Calculated properties

ScPd3Zn2 in Cmmm by DFT (r2SCAN) -> imaginary part of the interband dielectric function at 0.5 eV 64, imaginary part of the interband dielectric function at 0.75 eV 37, imaginary part of the interband dielectric function at 1 eV 27, imaginary part of the interband dielectric function at 1.25 eV 23, imaginary part of the interband dielectric function at 1.5 eV 24, imaginary part of the interband dielectric function at 2 eV 21
La3Pd2Zn4 in C2/m by DFT (r2SCAN) -> average Bader volume of La 23.1 Å3, average Bader volume of Pd 25.9 Å3, average Bader volume of Zn 20.5 Å3
Ta2Cr2CoNi in Amm2 by DFT (r2SCAN) -> orbital-resolved DOS at EF for Ta 5d (eV⁻¹ per Ta atom) 0.92, orbital-resolved DOS at EF for Cr 3d (eV⁻¹ per Cr atom) 0.89, orbital-resolved DOS at EF for Co 3d (eV⁻¹ per Co atom) 0.77, orbital-resolved DOS at EF for Ni 3d (eV⁻¹ per Ni atom) 0.83
Sc3Ru2Pd in P4/mmm by DFT (r2SCAN) -> formation enthalpy -0.77 eV per atom